Computed values

- orthorhombic Ti$_2$SiGe$_3$ (C222$_1$, #20): DFT-r2SCAN volume 15.4 Å³/atom